Simulation summary

At the HSE06-D3(BJ) on r2SCAN+rVV10 geometries level, a bilayer of GaSe-type Ga2SSe (Se-Ga-Ga-S from the bottom) on GaSe in AbbA AccA stacking (stacking notation starts at the bottom, capitals mark anions, common in-plane lattice imposed on the layers) (remark: not checked against measurements) shows an electrostatic potential jump from the vacuum below to the vacuum above of -215.6 mV.

According to HSE06-D3(BJ) on r2SCAN+rVV10 geometries, a bilayer of GaSe-type GaInSe2 (Se-In-Ga-Se from the bottom) on ZrSe2 midway between AbC AccA and AbC BaaB stacking (sites lettered from the bottom, anions in capitals, strained to a common lattice) (remark: not checked against measurements) has an electrostatic potential jump from the vacuum below to the vacuum above of 299.3 mV.

According to rev-vdW-DF2, SnSSe (Se-Sn-S upward) on SnSe₂, AbC BaC stacked heterobilayer (stacking notation starts at the bottom, capitals mark anions, common in-plane lattice imposed on the layers) (remark: not checked against measurements) has an electrostatic potential jump from the vacuum below to the vacuum above of -354.1 mV, an interlayer shear frequency ω_S in the rigid-layer model of 18.1 cm^-1 and a rigid-layer breathing mode frequency of 27.8 cm^-1.

At the optB86b-vdW level, the HfSSe-on-SnS₂ bilayer, AbC CbA stacked, with the HfSSe layer ordered S-Hf-Se upward (stacking notation starts at the bottom, capitals mark anions, common in-plane lattice imposed on the layers) (remark: not checked against measurements) shows an electrostatic potential jump from the vacuum below to the vacuum above of -64.6 mV.